{"formula": "CuAuF5", "sg": "#2", "xc": "PBE", "net magnetization [μB/atom]": 0.00}
{"formula": "Co4NiPt", "sg": "P21/m", "xc": "r²SCAN", "net magnetization [μB/atom]": 1.44}
{"formula": "EuGd2Se4", "sg": "I-42d", "xc": "PBE", "net magnetization [μB/atom]": 0.00}
{"formula": "ZrB12", "sg": "#225", "xc": "PBE", "net magnetization [μB/atom]": 0.00}
{"formula": "Ru2Cu", "sg": "#164", "xc": "PBE", "net magnetization [μB/atom]": 0.00}
{"formula": "K(AsF6)Kr2", "sg": "#225", "xc": "r²SCAN", "net magnetization [μB/atom]": 0.00}
{"formula": "RbNiWCl6", "sg": "#156", "xc": "r2SCAN+U+rVV10", "net magnetization [μB/atom]": 0.00}
{"formula": "Ca2LuRuO6", "sg": "#14", "xc": "r²SCAN", "net magnetization [μB/atom]": 0.00}
{"formula": "LuAsO3", "sg": "#148", "xc": "r2SCAN+rVV10", "net magnetization [μB/atom]": 0.00}
{"formula": "SmTlPb2", "sg": "#139", "xc": "r²SCAN", "remark": "4f moments left out", "net magnetization [μB/atom]": 0.00}
{"formula": "tetragonal double perovskite Sr2CdWO6", "sg": "I4/m", "xc": "PBE0", "net magnetization [μB/atom]": 0.00}
{"formula": "Sr2CaNbN3", "sg": "Cmcm", "xc": "r²SCAN", "net magnetization [μB/atom]": 0.00}
{"formula": "CsCuWS4", "sg": "#82", "xc": "r2SCAN+rVV10", "net magnetization [μB/atom]": 0.00}
{"formula": "UNb2B6", "sg": "#191", "xc": "PBE", "net magnetization [μB/atom]": 0.00}
{"formula": "TlZn2InF6", "sg": "Fm-3m", "xc": "PBE0", "net magnetization [μB/atom]": 0.00}
{"formula": "Na2MnF4", "sg": "#147", "xc": "r²SCAN", "remark": "the magnetic order is undecided", "net magnetization [μB/atom]": 0.24}
{"formula": "NaCuCd", "sg": "#74", "xc": "r²SCAN", "net magnetization [μB/atom]": 0.00}
{"formula": "LaFe4P2", "sg": "#136", "xc": "r²SCAN", "net magnetization [μB/atom]": 1.51}
{"formula": "Pd2OF2", "sg": "#15", "xc": "r²SCAN", "net magnetization [μB/atom]": 0.00}
{"formula": "BaCd2", "sg": "#194", "xc": "r²SCAN", "net magnetization [μB/atom]": 0.00}
{"formula": "Tm6MnBi2", "sg": "#189", "xc": "r²SCAN", "remark": "4f moments left out", "net magnetization [μB/atom]": 0.09}
{"formula": "BaTa2O6", "sg": "#12", "xc": "r²SCAN", "net magnetization [μB/atom]": 0.00}
{"formula": "BaGa2Se4", "sg": "#97", "xc": "PBE", "net magnetization [μB/atom]": 0.00}
{"formula": "Na4ReN3", "sg": "Cc", "xc": "r²SCAN", "net magnetization [μB/atom]": 0.00}
{"formula": "K2LiIrO6", "sg": "#225", "xc": "r²SCAN", "net magnetization [μB/atom]": 0.00}
{"formula": "NaLiWCl6", "sg": "#47", "xc": "r2SCAN+rVV10", "net magnetization [μB/atom]": 0.00}
{"formula": "PbGeMo2S6", "sg": "#7", "xc": "r2SCAN+rVV10", "net magnetization [μB/atom]": 0.00}
{"formula": "BaCa2F6", "sg": "#15", "xc": "r²SCAN", "net magnetization [μB/atom]": 0.00}
{"formula": "Li7Pr2C", "sg": "#10", "xc": "r2SCAN+rVV10", "remark": "4f moments left out", "net magnetization [μB/atom]": 0.00}
{"formula": "KFeSe2", "sg": "#15", "xc": "r2SCAN+rVV10", "net magnetization [μB/atom]": 0.00}
{"formula": "BaNi5InP2", "sg": "#123", "xc": "r²SCAN", "net magnetization [μB/atom]": 0.00}
{"formula": "ordered Ta3In0.5Ga0.5", "sg": "#200", "xc": "r²SCAN", "net magnetization [μB/atom]": 0.00}